crystal & space group & system & functional & remark & result & observed \\
\hline
RhLa2CaS5O & No. 1 & - & SevenNet-0 (machine-learned potential) & - & Debye temperature ΘD from the average sound velocity 249.9 K & - \\
La2MnRh3Sb4 & C222 & Ag substituting for Rh (5-fold site), 1 in 9 & BLYP & doubtful: it includes the strain energy of another functional's geometry & substitutional energy 1.05 eV & - \\
Co5Cr (100) surface & No. 12 & 14.7 Å film & DFT (PBEsol) & doubtful & D(E) averaged from about 0.2 eV below to about 0.2 eV above EF 1.390 states/eV per atom; spin polarization P close to the Fermi level -40.90 %; maximum atom-resolved spin moment 1.384 μ_B & - \\
W6Si3CN2 & No. 3 & - & PET-MAD-S 1.6 (machine-learned potential) & - & bulk elastic modulus 270 GPa & - \\
Ge5S2Se2Te (010) surface & No. 8 & 5.9 Å film & DFT (PBEsol) & - & surface energy σ 0.41 J/m² & - \\
LiZrRhSn & F-43m & - & DFT (PBEsol) & - & me* 2.80 mₑ & - \\
K2RbFrBrCl3 & No. 6 & - & MS1 & - & heat of formation -2.02 eV/atom & - \\
Zn3CdSe4 & No. 115 & Sb substitutional on Se (next to 4 Zn), 1 in 16 & PET-OMat-S (machine-learned potential) & - & substitutional energy 2.15 eV & - \\
Al6PAsSb4 & No. 1 & B substitutional on Al (site 6 of 6), 1 in 24 & hybrid DFT (HSE06) & - & calculated largest energy gap near the Fermi level 1.379 eV; calculated energy of the lowest unoccupied state relative to the highest occupied state 1.379 eV & - \\
Fe2ZrSr3O9 & No. 164 & neutral Fe vacancy defect, 45-atom cell, from the pure elements & BEEF-vdW & doubtful: it includes the strain energy of another functional's geometry & E_f 5.32 eV & - \\
Sc2SrTe4 & No. 11 & Y substitutional on Sr, 1 in 4 & PET-MAD-S 1.6 (machine-learned potential) & - & substitutional energy 0.52 eV & - \\
hexagonal InGaO3 & P63/mmc & Re substituting for Ga, 1 in 6 & MVS & doubtful: the moment doesn't fit the electron count, so bands are partly filled on this k-mesh & calculated largest energy gap near the Fermi level 1.327 eV; calculated energy of the lowest unoccupied state relative to the highest occupied state 0.000 eV & undoped InGaO3 (β-Ga2O3 type, C2/m): band gap = 3.3 eV (approximate) \\
Mo2Ti4Ge5 & No. 15 & Pb substitutional on Ge (next to 2 Ge, 4 Mo and 5 Ti), 1 in 20 & DFT (r2SCAN) & - & substitutional energy 2.08 eV & - \\
Sc2C & P-3m1 & (11-20) surface, 11.5 Å film & DFT (PBEsol) & - & WF 3.06 eV & - \\
PbSn3Fe2 & No. 42 & - & DFT (r2SCAN) & - & D(E) averaged from about 0.4 eV below to about 0.4 eV above EF 0.579 states/eV per atom; spin polarization P close to the Fermi level -28.67 %; maximum atom-resolved spin moment 2.644 μ_B & - \\
PtNbS4 & No. 10 & - & GFN1-xTB (tight binding) & - & D(E) averaged from about 0.4 eV below to about 0.4 eV above EF 0.909 states/eV per atom & - \\
TaNi3 & P63/mmc & Mo substituting for Ta, 1 in 6 & DFT (r2SCAN) & - & D(E) averaged from about 0.4 eV below to about 0.4 eV above EF 0.565 states/eV per atom & - \\
Y2Pt6P & R-3m & - & DFT (r2SCAN) & - & D(E) averaged from about 0.2 eV below to about 0.2 eV above EF 0.315 states/eV per atom & - \\
YSc2 & P-3m1 & Hf substituting for Y, 1 in 9 & hybrid DFT (HSE06) & - & D(E) averaged from about 0.4 eV below to about 0.4 eV above EF 1.276 states/eV per atom & - \\
RaSr2Cd6As6 & P-31m & - & DFT (r2SCAN) & - & hole effective mass mh* harmonically averaged over directions 0.116 mₑ; alloy formation enthalpy from the P-3m1 parent compounds RaCd2As2 and SrCd2As2 12.08 meV atom⁻¹ & - \\
Pt2GaSi & P21/m & (001) surface, 12.5 Å film & MS1 & doubtful: it includes the strain energy of another functional's geometry & surface energy σ 1.42 J/m² & - \\
Ca4SO3Cl4 & No. 5 & - & rev-vdW-DF2 & - & volume 21.1 Å³ per atom & - \\
AlZr4As (101) surface & No. 124 & 8.4 Å film & hybrid DFT (HSE06) & - & D(E) averaged from about 0.2 eV below to about 0.2 eV above EF 0.578 states/eV per atom & - \\
ZnLiNaO2 & No. 12 & - & HISS & - & calculated direct band gap 4.270 eV & - \\
Sr4SbBr5 & No. 12 & - & DFT (PBEsol) & - & volume 37.2 Å³ per atom & - \\
InY2P (11-20) surface & No. 166 & 5.8 Å film & WC & - & WF 3.21 eV & - \\
Y2Ba2Ge2O (100) surface & No. 139 & 9.3 Å film & r2SCAN+D3(BJ) & - & WF 2.16 eV & - \\
GaSc5N6 (010) surface & No. 12 & 4.7 Å film & HSEsol & - & calculated direct band gap 0.415 eV & - \\
Sn2ZrHf2S10 & No. 8 & isolated sheet, 2 layers & r2SCAN+D3(BJ) & - & hole effective mass mh* harmonically averaged over directions 0.448 mₑ & - \\
kyanite (Al2SiO5) & P-1 & Cd substituting for Al (site 2 of 4), 1 in 8 & DFT (r2SCAN) & - & cell length a 5.700 Å; b lattice parameter 7.231 Å; unit-cell edge length c 7.919 Å; mean distance between the dopant and its 6 nearest neighbours 2.162 Å; ΔV_atom/V_atom 4.925 % & - \\
CdCs3Cl5 & No. 140 & In substitutional on Cd, 1 in 4 & hybrid DFT (HSE06) & - & calculated largest energy gap near the Fermi level 2.491 eV; calculated energy of the lowest unoccupied state relative to the highest occupied state 1.193 eV; total magnetization of the cell 1 μ_B; maximum atom-resolved spin moment 0.310 μ_B & - \\
Al2Ga2AsSb3 & No. 1 & neutral Al vacancy defect (next to 2 As and 2 Sb), 32-atom cell, from the pure elements & hybrid DFT (HSE06) & doubtful: it includes the strain energy of another functional's geometry & E_f 3.60 eV & - \\